Computed values

Mg-V co-doped wurtzite AlN with 16.7% Mg and 8.33% V on the cation sites, fully relaxed, single Al<sub>36</sub>Mg<sub>8</sub>V<sub>4</sub>N<sub>48</sub> SQS by r2SCAN meta-GGA => stiffened longitudinal acoustic velocity along c 9.96 km/s
wurtzite GaN with Mg on 25% of the cation sites and Sn on 25% of the cation sites, stress-free, one quasi-random Ga24Mg12Sn12N48 cell by r2SCAN+rVV10 (remark: not checked against measurements) => stiffened longitudinal acoustic velocity along c 7.30 km/s
w-AlN with 6.25% Si and 2.08% compensating vacancies on the cation sublattice, (0001) film, +2% epitaxial strain, one Al<sub>44</sub>Si<sub>3</sub>N<sub>48</sub> SQS supercell by r2SCAN+rVV10 (remark: not checked against measurements) => stiffened longitudinal acoustic velocity along c 10.62 km/s
w-ZnO with 4.17% Ti and 4.17% compensating vacancies on the cation sublattice, fully relaxed, single Zn<sub>44</sub>Ti<sub>2</sub>O<sub>48</sub> SQS by DFT-LDA (remark: not checked against measurements) => stiffened longitudinal acoustic velocity along c 6.14 km/s
Ca-Zr co-doped wurtzite AlN with 8.33% Ca and 8.33% Zr on the cation sites, (0001) film, +1% epitaxial strain, one Al<sub>40</sub>Ca<sub>4</sub>Zr<sub>4</sub>N<sub>48</sub> SQS supercell by DFT-LDA (remark: not checked against measurements) => stiffened longitudinal acoustic velocity along c 9.12 km/s
wurtzite AlN with 25% Lu on the cation sublattice, fully relaxed, single Al<sub>36</sub>Lu<sub>12</sub>N<sub>48</sub> SQS by HSE06 hybrid DFT => stiffened longitudinal acoustic velocity along c 7.35 km/s
wurtzite ZnO with Be on 8.33% of the cation sites, (0001) film at +2% biaxial strain, one quasi-random Zn44Be4O48 cell by r2SCAN meta-GGA (remark: not checked against measurements) => stiffened longitudinal acoustic velocity along c 6.31 km/s
wurtzite Al0.75Sc0.25N with Ti on 12.5% of the cation sites and compensating vacancies on 4.17% of the cation sites, stress-free, one quasi-random Al28Sc12Ti6N48 cell by HSE06 hybrid DFT => stiffened longitudinal acoustic velocity along c 8.24 km/s
wurtzite AlN with 50% Ga on the cation sublattice, fully relaxed, single Al<sub>24</sub>Ga<sub>24</sub>N<sub>48</sub> SQS by HSE06 hybrid DFT => stiffened longitudinal acoustic velocity along c 9.33 km/s
wurtzite ZnO with Mg on 50% of the cation sites, with the dopants filling adjacent basal planes in turn, stress-free, Zn24Mg24O48 cell by DFT-LDA (remark: not checked against measurements) => stiffened longitudinal acoustic velocity along c 7.08 km/s
wurtzite ZnO with 33.3% Cd on the cation sublattice, fully relaxed, single Zn<sub>32</sub>Cd<sub>16</sub>O<sub>48</sub> SQS by r2SCAN+rVV10 (remark: not checked against measurements) => stiffened longitudinal acoustic velocity along c 5.64 km/s
Mg-Ti co-doped wurtzite AlN with 8.33% Mg and 8.33% Ti on the cation sites, (0001) film, -1% epitaxial strain, one Al<sub>40</sub>Mg<sub>4</sub>Ti<sub>4</sub>N<sub>48</sub> SQS supercell by r2SCAN+rVV10 (remark: not checked against measurements) => stiffened longitudinal acoustic velocity along c 10.48 km/s
wurtzite Al0.75Sc0.25N with As on 2.08% of the anion sites, stress-free, one quasi-random Al36Sc12N47As cell by DFT (PBEsol) => stiffened longitudinal acoustic velocity along c 8.95 km/s
Ca-Ti co-doped wurtzite AlN with 8.33% Ca and 8.33% Ti on the cation sites, (0001) film, 0% epitaxial strain, one Al<sub>40</sub>Ca<sub>4</sub>Ti<sub>4</sub>N<sub>48</sub> SQS supercell by DFT-LDA (remark: not checked against measurements) => stiffened longitudinal acoustic velocity along c 9.67 km/s
wurtzite Al<sub>0.67</sub>Sc<sub>0.33</sub>N with 8.33% La on the cation sublattice, fully relaxed, single Al<sub>28</sub>Sc<sub>16</sub>La<sub>4</sub>N<sub>48</sub> SQS by DFT-LDA => stiffened longitudinal acoustic velocity along c 8.01 km/s
wurtzite ZnO with 33.3% Mg on the cation sublattice, (0001) film, -3% epitaxial strain, one Zn<sub>32</sub>Mg<sub>16</sub>O<sub>48</sub> SQS supercell by DFT (PBEsol) (remark: not checked against measurements) => stiffened longitudinal acoustic velocity along c 7.38 km/s